First-principles data

Formula & System & Theory & Remark & Log10 of the net rate per site in s⁻¹, ignoring competing reactions (150 °C) & Log10 of the net rate per site in s⁻¹, ignoring competing reactions (250 °C) & Log10 of the net rate per site in s⁻¹, ignoring competing reactions (350 °C) \\
\hline
TiN (100), bare & reaction Ru(acac)2(CO)2 → C12H13O6Ru* + H* (by C-H scission, with the H going to the surface's N; Ru(acac)2(CO)2 = bis(acetylacetonato)dicarbonylruthenium) at a full inhibitor layer of bis(dimethylamino)dimethylsilane (bound by SiMe2(NMe2)2 → SiC4H12N* + C2H6N*; 1.1 per nm²), less one molecule per cell,, at a gas pressure of 10 Pa, in a 1.78 nm² simulation cell & transition-state theory on rev-vdW-DF2//r2SCAN+rVV10 & not checked against measurements; the product can fall back, so it assumes a further step that takes 1 s; with estimated vibrations & -12.6 & -10.3 & -8.7 \\